Simulation summary

We ran r2SCAN on one H substituting for O in amorphous In-Ga-Zn oxide (In:Ga:Zn = 1:3:2) (defect charge +1, H bridging Ga and Zn at 1.72 and 1.77 Å respectively, H to nearest O 2.84 Å) (remark: a learned potential made the glass; this method's wavenumbers just missed their lab check) and found that its highest harmonic wavenumber of H is 1402 cm-1 and its Bader charge of H is -0.46 e.